Simulation summary

- Na2CePuS4 (space group P2/m): hybrid DFT (HSE06) calculated least direct gap 2.70 eV
- ordered K0.75Na0.25Br (space group Cmmm): r2SCAN+rVV10 calculated least direct gap 4.92 eV